Calculated properties

compound, symmetry, system, theory, remark, result
Ta2NbRu3, "P4/mmm, no. 123", +2.25% [100]/[001] shear strain, revPBE, -, DOS near E_F (about ±0.2 eV) 0.744 states/eV per atom
Zn5S3Se2, "R3m, no. 160", uniaxially strained by +1.2% along [1-100], DFT-LDA, -, "theoretical direct gap E_g,dir 1.402 eV"
GeTiO3, "P4mm, no. 99", -, DFT (PBE), doubtful, m_e* 1.33 m0
AgCu5Sn2, "Pmm2, no. 25", biaxially strained by +1.6% in the (001) plane, r2SCAN meta-GGA, -, DOS near E_F (about ±0.2 eV) 0.239 states/eV per atom; average in-plane stress (tensile positive) 2.385 GPa
AgAl3, "Pm-3m, no. 221", -, WC, -, DOS near E_F (about ±0.2 eV) 0.343 states/eV per atom; Fermi-surface average of v_F 13.02 10⁵ m/s; ΔE (vs. P-1 phase) 46.92 meV atom⁻¹
MnNi3Al2, "P4/mmm, no. 123", uniaxially strained by -2.25% along [100], DFT (PBEsol), -, volume per atom 11.7 A^3/atom
TiNbCo4, "F-43m, no. 216", "(111) in-plane biaxial strain of +3.6%, no out-of-plane cell relaxation", DFT (PBEsol), -, magnetization M 0.30 μ_B/atom
sulvanite-type Cu3NbS4, -, uniaxially strained by -1% along [001], MACE-MPA-0 (machine-learned potential), -, E_strain 0.576 meV atom⁻¹; longitudinal stress in uniaxial tension (+) or compression (−) -0.868 GPa